Nb2CoPd (P4/mmm) was studied in r²SCAN, where its reflectivity for light of wavelength 450 nm equals 55 %, its reflectivity for light of wavelength 550 nm equals 61 %, its reflectivity for light of wavelength 633 nm equals 65 % and its reflectivity for light of wavelength 650 nm equals 65 %.

Within r²SCAN, Ra2CuSi2O7 (P-421m) is found to have a hull distance of 28 meV atom⁻¹, a cohesive energy (E_coh) of 5.75 eV/atom, a mass density of 5.90 g/cc and a heat of formation with spin-orbit effects included of -2.742 eV/atom.

Within r²SCAN, ScHfC (Pmmn) is found to have a magnitude of e²qQ/h at the Hf site of 2041 MHz, a highest-frequency Hf NQR line of 437 MHz, a main component V_zz of the EFG tensor at C of 0.50 ×10²¹ V/m² and an electric field gradient asymmetry η at the carbon nucleus of 0.73.

Within r²SCAN, Sr2Rh9B6 (P6/mmm) is found to have a plasma energy ħω_p of 4.31 eV, a root mean square (RMS) electron velocity on the Fermi surface of 6.75 ×10⁵ m/s, a figure of merit ρ_0λ of 18.5 ×10⁻¹⁶ Ω m², a minimum unscreened plasma frequency of 3.52 eV, a max. plasma freq. of 5.56 eV and a ρλ product along the best axis of 12.3 ×10⁻¹⁶ Ω m².

LaRh2Bi2 (P2_1/m) was studied in r²SCAN, where its 6s orbital population per Bi atom (occupied states) equals 1.6, its mean energy of the filled bismuth 6s states measured from the Fermi level equals -11.50 eV, its 6p orbital population per Bi atom (occupied states) equals 3.2 and its mean energy of the filled bismuth 6p states measured from the Fermi level equals -3.49 eV.

Ni2VSe4 (C2/m) was studied in r²SCAN, where its shear modulus equals 44.8 GPa, its elastic modulus (E) equals 112 GPa, its Poisson's ratio equals 0.25, its mass density equals 6.39 g/cc, its bulk modulus under hydrostatic loading equals 74.5 GPa and its universal anisotropy equals 0.09.

Within r²SCAN, LaTiRh (P4/nmm) is found to have an electronic DOS at the Fermi energy of 1.10 per eV per atom.

SrPd4SnP2 (P4/mmm) was studied in r²SCAN, where its 4d orbital population per Pd atom (occupied states) equals 9.3, its mean energy of the filled palladium 4d states measured from the Fermi level equals -3.41 eV, its 5s orbital population per Sn atom (occupied states) equals 1.4, its mean energy of the filled tin 5s states measured from the Fermi level equals -8.02 eV, its 5p orbital population per Sn atom (occupied states) equals 2.6 and its mean energy of the filled tin 5p states measured from the Fermi level equals -3.68 eV.

Mg8Bi (I4/mmm) was studied in r²SCAN, where its formation enthalpy equals -0.03 eV/atom.

Within r²SCAN+U, Y3WO7 (C222_1) is found to have an elastic stiffness C44 of 97.6 GPa, an elastic stiffness C55 of 94.1 GPa and an elastic stiffness C66 of 26.2 GPa.

Within r²SCAN, ScInO (R-3m) is found to have an imaginary part of the interband dielectric function at 0.5 eV of 43, an imaginary part of the interband dielectric function at 0.75 eV of 28, an imaginary part of the interband dielectric function at 1 eV of 13, an imaginary part of the interband dielectric function at 1.25 eV of 12, an imaginary part of the interband dielectric function at 1.5 eV of 31 and an imaginary part of the interband dielectric function at 2 eV of 15.

Within r²SCAN+rVV10, Cs2ReCl5F (I4mm) is found to have a mean net atomic charge of Cs from Bader analysis of 0.88 e, a mean net atomic charge of Re from Bader analysis of 1.95 e, a mean net atomic charge of Cl from Bader analysis of -0.60 e and a mean net atomic charge of F from Bader analysis of -0.70 e.

LiCa2CeTe4 (P2/m) was studied in r²SCAN+rVV10, where its magnitude of the spin contribution to the cerium magnetic moment in the presence of SOC equals 1.00 μ_B.

Y2CuAgGa2 (P3m1) was studied in r²SCAN, where its volume-specific absorption cross-section σ_abs/V of a small sphere in H₂O (400–700 nm) equals 24 μm²/μm³ and its volume-specific absorption cross-section σ_abs/V of a small sphere in H₂O (700–1350 nm) equals 5.9 μm²/μm³.

Sr4Pt (Cmce) was studied in r²SCAN+rVV10, where its 5d orbital population per Pt atom (occupied states) equals 9.6 and its mean energy of the filled platinum 5d states measured from the Fermi level equals -3.11 eV.

KNaReH9 (Pnma) was studied in r²SCAN, where its elastic stiffness C44 equals 16.3 GPa, its elastic stiffness C55 equals 12.6 GPa and its elastic stiffness C66 equals 15.1 GPa.

NaGaS3 (P2_1) was studied in r²SCAN shifted to the HSE06 gap, where its refractive index at 589 nm approximately along c* equals 2.13, its b-axis refractive index at 589 nm equals 2.22 and its refractive index for 589 nm light polarised at an angle of 5° to the a-axis equals 2.37.

Within r²SCAN, Y2MnPt4Al3 (P-4m2) is found to have a first-neighbor distance r(Pt–Al) of 2.45 Å, a first-neighbor distance r(Mn–Pt) of 2.57 Å and a first-neighbor distance r(Y–Pt) of 3.13 Å.

Sc2TiCo5B2 (P4/mbm) was studied in r²SCAN, where its bulk modulus under hydrostatic loading equals 173 GPa.

La2Ru2Zn2C (C2/m) was studied in r²SCAN, where its imaginary part of the interband dielectric function at 3 eV equals 16 and its imaginary part of the interband dielectric function at 5 eV equals 6.6.

CsInBr3 (P-1) was studied in r²SCAN+rVV10, where its mean energy of the filled bromine 4p states measured from the valence band edge equals -1.41 eV.

Within r²SCAN, Hf2Pt2InSb (I-42d) is found to have an elastic stiffness C11 of 226 GPa, an elastic stiffness C12 of 111 GPa, an elastic stiffness C13 of 110 GPa, an elastic stiffness C33 of 223 GPa, an elastic stiffness C44 of 76.8 GPa and an elastic stiffness C66 of 76.8 GPa.

Ni2Rh4Zn (C2/m) was studied in r²SCAN, where its Ni 3d PDOS at E_F (states/eV/Ni atom) equals 0.95, its Rh 4d PDOS at E_F (states/eV/Rh atom) equals 1.12 and its Zn 3d PDOS at E_F (states/eV/Zn atom) equals 0.020.

ZrCu2Al5 (I4/mmm) was studied in r²SCAN, where its reflectivity for light of wavelength 450 nm equals 54 %, its reflectivity for light of wavelength 550 nm equals 56 %, its reflectivity for light of wavelength 633 nm equals 55 % and its reflectivity for light of wavelength 650 nm equals 55 %.